{"formula": "Ca2NbMoO6", "sg": "P21/c", "case": "double counting: following, bands: r2scan, kelvin: 600, wavelength: 633", "xc": "r²SCAN+DMFT at 600 K with no U on the anions", "paramagnetic-phase gap from DMFT optics [eV]": 1.2, "α_sol (200 nm film, DMFT) [%]": 55}